Computed values

Au₃La₂Zn₆ in P-62m by DFT (r2SCAN) → plasma frequency ωp 3.66 eV, rms band velocity at the Fermi level 4.87 ×10⁵ m/s, ρ0λ product 19.2 ×10⁻¹⁶ Ω m², smallest principal plasma frequency 3.11 eV, largest intraband plasma frequency 4.56 eV, product of resistivity and electron mean free path along the most favourable axis 12.0 ×10⁻¹⁶ Ω m²
Al₄ScSr in F-43m by DFT (r2SCAN) → plasma frequency ωp 4.14 eV, rms band velocity at the Fermi level 5.16 ×10⁵ m/s, ρ0λ product 16.0 ×10⁻¹⁶ Ω m²
CuIn₈La₂ in P4/mmm by DFT (r2SCAN) → plasma frequency ωp 4.53 eV, rms band velocity at the Fermi level 6.97 ×10⁵ m/s, ρ0λ product 18.0 ×10⁻¹⁶ Ω m², smallest principal plasma frequency 3.68 eV, largest intraband plasma frequency 4.91 eV, product of resistivity and electron mean free path along the most favourable axis 15.9 ×10⁻¹⁶ Ω m²
AuLa₂Pt in Pmc2₁ by DFT (r2SCAN) → plasma frequency ωp 3.13 eV, rms band velocity at the Fermi level 3.49 ×10⁵ m/s, ρ0λ product 19.5 ×10⁻¹⁶ Ω m², smallest principal plasma frequency 2.78 eV, largest intraband plasma frequency 3.36 eV, product of resistivity and electron mean free path along the most favourable axis 17.2 ×10⁻¹⁶ Ω m²
zircon-type CrEuO₄ by DFT (r2SCAN) → plasma frequency ωp 0.95 eV, rms band velocity at the Fermi level 0.89 ×10⁵ m/s, ρ0λ product 59.9 ×10⁻¹⁶ Ω m², smallest principal plasma frequency 0.89 eV, largest intraband plasma frequency 1.06 eV, product of resistivity and electron mean free path along the most favourable axis 46.8 ×10⁻¹⁶ Ω m²
Ba₂CoIr₃O₁₂ in C2/m by r2SCAN+U → plasma frequency ωp 1.43 eV, rms band velocity at the Fermi level 1.52 ×10⁵ m/s, ρ0λ product 40.3 ×10⁻¹⁶ Ω m², smallest principal plasma frequency 1.19 eV, largest intraband plasma frequency 1.59 eV, product of resistivity and electron mean free path along the most favourable axis 35.2 ×10⁻¹⁶ Ω m²
B₄BaNi₆ in P-3m1 by DFT (r2SCAN) → plasma frequency ωp 3.14 eV, rms band velocity at the Fermi level 3.07 ×10⁵ m/s, ρ0λ product 15.9 ×10⁻¹⁶ Ω m², smallest principal plasma frequency 3.07 eV, largest intraband plasma frequency 3.27 eV, product of resistivity and electron mean free path along the most favourable axis 15.0 ×10⁻¹⁶ Ω m²
SiV₅ in Cmmm by DFT (r2SCAN) → plasma frequency ωp 3.71 eV, rms band velocity at the Fermi level 2.76 ×10⁵ m/s, ρ0λ product 10.6 ×10⁻¹⁶ Ω m², smallest principal plasma frequency 3.50 eV, largest intraband plasma frequency 3.87 eV, product of resistivity and electron mean free path along the most favourable axis 10.0 ×10⁻¹⁶ Ω m²
Ir₇V in Fm-3m by DFT (r2SCAN) → plasma frequency ωp 7.44 eV, rms band velocity at the Fermi level 6.68 ×10⁵ m/s, ρ0λ product 6.59 ×10⁻¹⁶ Ω m², transport spin polarisation 3 %
Ag₃Au₅ in Cmmm by DFT (r2SCAN) → plasma frequency ωp 7.77 eV, rms band velocity at the Fermi level 12.4 ×10⁵ m/s, ρ0λ product 10.6 ×10⁻¹⁶ Ω m², smallest principal plasma frequency 7.54 eV, largest intraband plasma frequency 8.02 eV, product of resistivity and electron mean free path along the most favourable axis 10.0 ×10⁻¹⁶ Ω m²
NbRuSi₂Y₂ in P-4m2 by DFT (r2SCAN) → plasma frequency ωp 2.63 eV, rms band velocity at the Fermi level 3.08 ×10⁵ m/s, ρ0λ product 23.4 ×10⁻¹⁶ Ω m², smallest principal plasma frequency 1.50 eV, largest intraband plasma frequency 3.04 eV, product of resistivity and electron mean free path along the most favourable axis 18.0 ×10⁻¹⁶ Ω m²
BiGaSbSr₂ in Pmmn by r2SCAN+rVV10 → plasma frequency ωp 3.53 eV, rms band velocity at the Fermi level 6.94 ×10⁵ m/s, ρ0λ product 31.2 ×10⁻¹⁶ Ω m², smallest principal plasma frequency 0.91 eV, largest intraband plasma frequency 5.48 eV, product of resistivity and electron mean free path along the most favourable axis 15.2 ×10⁻¹⁶ Ω m²
Ca2Pt4InGe3 in P-4m2 by DFT (r2SCAN) → plasma frequency ωp 4.58 eV, rms band velocity at the Fermi level 5.90 ×10⁵ m/s, ρ0λ product 14.2 ×10⁻¹⁶ Ω m², smallest principal plasma frequency 2.96 eV, largest intraband plasma frequency 5.21 eV, product of resistivity and electron mean free path along the most favourable axis 10.8 ×10⁻¹⁶ Ω m²
HgPd₃ in I4/mmm by DFT (r2SCAN) → plasma frequency ωp 4.59 eV, rms band velocity at the Fermi level 4.73 ×10⁵ m/s, ρ0λ product 13.1 ×10⁻¹⁶ Ω m², smallest principal plasma frequency 4.04 eV, largest intraband plasma frequency 4.84 eV, product of resistivity and electron mean free path along the most favourable axis 11.5 ×10⁻¹⁶ Ω m²
CaMg₃Pt in P2₁/m by DFT (r2SCAN) → plasma frequency ωp 4.72 eV, rms band velocity at the Fermi level 6.59 ×10⁵ m/s, ρ0λ product 15.6 ×10⁻¹⁶ Ω m², smallest principal plasma frequency 4.12 eV, largest intraband plasma frequency 5.71 eV, product of resistivity and electron mean free path along the most favourable axis 11.4 ×10⁻¹⁶ Ω m²
MoNi₄Pt₃ in I4/mmm by DFT (r2SCAN) → plasma frequency ωp 4.09 eV, rms band velocity at the Fermi level 2.97 ×10⁵ m/s, ρ0λ product 9.85 ×10⁻¹⁶ Ω m², smallest principal plasma frequency 3.53 eV, largest intraband plasma frequency 4.35 eV, product of resistivity and electron mean free path along the most favourable axis 8.79 ×10⁻¹⁶ Ω m²
C₃SnTi₄ in P6₃/mmc by DFT (r2SCAN) → plasma frequency ωp 3.58 eV, rms band velocity at the Fermi level 4.26 ×10⁵ m/s, ρ0λ product 18.7 ×10⁻¹⁶ Ω m², smallest principal plasma frequency 3.27 eV, largest intraband plasma frequency 3.73 eV, product of resistivity and electron mean free path along the most favourable axis 17.6 ×10⁻¹⁶ Ω m²
LaNiPtGa2 in P4/nmm by DFT (r2SCAN) → plasma frequency ωp 3.90 eV, rms band velocity at the Fermi level 4.28 ×10⁵ m/s, ρ0λ product 14.8 ×10⁻¹⁶ Ω m², smallest principal plasma frequency 2.57 eV, largest intraband plasma frequency 4.42 eV, product of resistivity and electron mean free path along the most favourable axis 11.6 ×10⁻¹⁶ Ω m²
ordered Mg₀.₅Zn₀.₅Ni in Fm-3m by DFT (r2SCAN) → plasma frequency ωp 6.18 eV, rms band velocity at the Fermi level 7.48 ×10⁵ m/s, ρ0λ product 10.1 ×10⁻¹⁶ Ω m², transport spin polarisation 43 %
SrAu2As4 in Fddd by r2SCAN+rVV10 → plasma frequency ωp 0.48 eV, rms band velocity at the Fermi level 2.91 ×10⁵ m/s, ρ0λ product 711 ×10⁻¹⁶ Ω m², smallest principal plasma frequency 0.32 eV, largest intraband plasma frequency 0.58 eV, product of resistivity and electron mean free path along the most favourable axis 445 ×10⁻¹⁶ Ω m²
Mn2Pd9In in P4/mmm by DFT (r2SCAN) → plasma frequency ωp 4.28 eV, rms band velocity at the Fermi level 3.74 ×10⁵ m/s, ρ0λ product 12.5 ×10⁻¹⁶ Ω m², smallest principal plasma frequency 3.63 eV, largest intraband plasma frequency 4.57 eV, product of resistivity and electron mean free path along the most favourable axis 10.8 ×10⁻¹⁶ Ω m²
CuHfIrMg in F-43m by DFT (r2SCAN) → plasma frequency ωp 5.23 eV, rms band velocity at the Fermi level 5.20 ×10⁵ m/s, ρ0λ product 10.4 ×10⁻¹⁶ Ω m²
B₄Co₄Er in P4₂/nmc by DFT (r2SCAN) → plasma frequency ωp 2.11 eV, rms band velocity at the Fermi level 2.15 ×10⁵ m/s, ρ0λ product 27.3 ×10⁻¹⁶ Ω m², smallest principal plasma frequency 1.31 eV, largest intraband plasma frequency 2.41 eV, product of resistivity and electron mean free path along the most favourable axis 21.9 ×10⁻¹⁶ Ω m²
Ga₄Pd₃Zr₂ in Cmce by DFT (r2SCAN) → plasma frequency ωp 2.98 eV, rms band velocity at the Fermi level 3.09 ×10⁵ m/s, ρ0λ product 19.9 ×10⁻¹⁶ Ω m², smallest principal plasma frequency 2.65 eV, largest intraband plasma frequency 3.46 eV, product of resistivity and electron mean free path along the most favourable axis 16.7 ×10⁻¹⁶ Ω m²
Hf₃NiP₂ in Pnma by DFT (r2SCAN) → plasma frequency ωp 2.81 eV, rms band velocity at the Fermi level 3.37 ×10⁵ m/s, ρ0λ product 22.6 ×10⁻¹⁶ Ω m², smallest principal plasma frequency 2.06 eV, largest intraband plasma frequency 3.64 eV, product of resistivity and electron mean free path along the most favourable axis 13.8 ×10⁻¹⁶ Ω m²
AlFe₂Ge in P4/mmm by DFT (r2SCAN) → plasma frequency ωp 4.07 eV, rms band velocity at the Fermi level 3.51 ×10⁵ m/s, ρ0λ product 11.3 ×10⁻¹⁶ Ω m², smallest principal plasma frequency 3.23 eV, largest intraband plasma frequency 4.44 eV, product of resistivity and electron mean free path along the most favourable axis 9.41 ×10⁻¹⁶ Ω m²
AlCaCu in Pbcm by DFT (r2SCAN) → plasma frequency ωp 3.58 eV, rms band velocity at the Fermi level 4.46 ×10⁵ m/s, ρ0λ product 19.2 ×10⁻¹⁶ Ω m², smallest principal plasma frequency 2.72 eV, largest intraband plasma frequency 4.27 eV, product of resistivity and electron mean free path along the most favourable axis 14.1 ×10⁻¹⁶ Ω m²
CaFeGe₂Rh in I-4m2 by DFT (r2SCAN) → plasma frequency ωp 2.27 eV, rms band velocity at the Fermi level 3.10 ×10⁵ m/s, ρ0λ product 31.2 ×10⁻¹⁶ Ω m², smallest principal plasma frequency 1.94 eV, largest intraband plasma frequency 2.41 eV, product of resistivity and electron mean free path along the most favourable axis 26.5 ×10⁻¹⁶ Ω m²
CoHf₃S₆ in R-3 by DFT (r2SCAN) → plasma frequency ωp 2.45 eV, rms band velocity at the Fermi level 3.76 ×10⁵ m/s, ρ0λ product 33.1 ×10⁻¹⁶ Ω m², smallest principal plasma frequency 1.16 eV, largest intraband plasma frequency 2.89 eV, product of resistivity and electron mean free path along the most favourable axis 24.2 ×10⁻¹⁶ Ω m²
AlCuHfPt in F-43m by DFT (r2SCAN) → plasma frequency ωp 3.29 eV, rms band velocity at the Fermi level 4.42 ×10⁵ m/s, ρ0λ product 20.8 ×10⁻¹⁶ Ω m²
Y2Mg3 in P4/mmm by DFT (r2SCAN) → plasma frequency ωp 2.44 eV, rms band velocity at the Fermi level 3.19 ×10⁵ m/s, ρ0λ product 31.3 ×10⁻¹⁶ Ω m², smallest principal plasma frequency 1.90 eV, largest intraband plasma frequency 2.66 eV, product of resistivity and electron mean free path along the most favourable axis 26.9 ×10⁻¹⁶ Ω m²
WFePt6 in C2/m by DFT (r2SCAN) → plasma frequency ωp 3.87 eV, rms band velocity at the Fermi level 3.81 ×10⁵ m/s, ρ0λ product 13.7 ×10⁻¹⁶ Ω m², smallest principal plasma frequency 3.51 eV, largest intraband plasma frequency 4.48 eV, product of resistivity and electron mean free path along the most favourable axis 11.3 ×10⁻¹⁶ Ω m²